First-principles data

At the evGW0 level, BaV$_2$O$_6$·H$_2$O in P2$_1$2$_1$2$_1$, #19 (on the r2SCAN structure) shows a calculated smallest direct gap of 6.01 eV. According to CAM-B3LYP, EuVO4 in I41/amd (on the r2SCAN structure) has a calculated smallest direct gap of 6.95 eV. At the GW (G0W0 from r2SCAN) level, NiSi$_3$P$_4$ in I$\bar{4}$2m, #121 shows a calculated smallest direct gap of 0.88 eV. At the r2SCAN meta-GGA level, neptunium(III) fluoride in P6$_3$/mmc, #194 shows a calculated smallest direct gap of 1.95 eV. At the r2SCAN meta-GGA level, Pu2N2Se in P63/mmc shows a calculated smallest direct gap of 0.29 eV. According to GW (G0W0 from r2SCAN), ZnCu$_2$SiSeS$_3$ in Cm, #8 has a calculated smallest direct gap of 2.34 eV, a calculated electronic band gap E$_g$ with SOC included of 2.33 eV and a calculated lowest direct energy gap with spin–orbit effects of 2.33 eV. At the GW (G0W0 from HSE06) level, SnCu$_2$SeS$_2$ in Cmc2$_1$, #36 shows a calculated smallest direct gap of 0.76 eV. According to GW (G0W0 from HSE06), LaPdScSe3 in P21/m has a calculated smallest direct gap of 0.49 eV.